DFT results

LAK ΔSCF on r2SCAN geometries gives a Ga atom (neighbours O at 1.86, 1.90, 1.95 and 1.99 Å; H at 1.72 Å; nearest metal Ga at 3.00 Å; 1.72 Å from the defect) at an O vacancy holding two H (charge +2; as one H on metal and a hydroxyl; the missing O was bonded to 2 In and 2 Ga; nearest metals Ga at 1.8 Å, In at 2.0 Å, Ga at 2.4 Å, In at 2.6 Å and In at 3.7 Å) in amorphous InGaZnO4 generated with a cooling rate of 270 K/ps (remark: not checked against measurements; a learned potential made the glass; without the cell's charged background, about 0.2 eV higher per unit of positive charge) a core-level Ga 2p binding-energy shift (relative to its element's mean in the defect-free film) of 0.40 eV.
LAK ΔSCF on r2SCAN geometries gives a Ga atom (neighbours O at 1.87, 1.89 and 1.90 Å; H at 1.53 Å; nearest metal Ga at 3.04 Å; 1.53 Å from the defect) at interstitial H (charge -1; as H on metal; nearest metals Ga at 1.5 Å, Ga at 3.0 Å, Ga at 3.1 Å, Ga at 3.1 Å and Ga at 3.2 Å) in amorphous Ga2O3 (a-Ga2O3) (remark: not checked against measurements; a learned potential made the glass; usually not the lowest form at this charge; without the cell's charged background, about 0.2 eV higher per unit of positive charge) a core-level Ga 2p binding-energy shift (relative to its element's mean in the defect-free film) of -0.44 eV.